Computed values

SrBi2O4 in I4_1
functional: r²SCAN
electrons per atom (filled shells, Bi 6s): 1.6
band centre from the valence band top (filled shells, Bi 6s): -8.37 eV
electrons per atom (filled shells, Bi 6p): 1.5
band centre from the valence band top (filled shells, Bi 6p): -3.43 eV
electrons per atom (filled shells, O 2p): 5.1
band centre from the valence band top (filled shells, O 2p): -2.28 eV

FrBi2Cl7 in Cmmm
functional: r2SCAN + SOC
valence spin splitting: 0.00 meV
valence spin splitting coefficient α: 0.00 eV Å
conduction spin splitting: 0.00 meV
conduction spin splitting coefficient α: 0.00 eV Å